Task: estimate the r2SCAN meta-GGA result for Co substituting for Ni in Li2NiCuO4 (space group P2/m) (1 in 4).
Answer: substitution energy -0.58 eV

Q: What does r2SCAN meta-GGA give for Au_Pd (site 1 of 4) in Pd13Al9 (space group No. 164) (site fraction 1/26)?
A: The DOS within ~0.4 eV of E_F is 0.287 states/eV per atom.

Q: What does optB86b-vdW give for Zr2Sn2S7Se (space group No. 156)?
A: The calculated widest DOS gap near the Fermi level E_F is 0.691 eV and the calculated E_LUMO − E_HOMO is 0.691 eV.

Q: What does r²SCAN+D3(BJ) give for neutral As_Au in AuSnAs (space group No. 1) (36-atom simulation cell, with respect to the elemental phases) (remark: doubtful: it includes the strain energy of another functional's geometry)?
A: The energy of formation is 1.11 eV.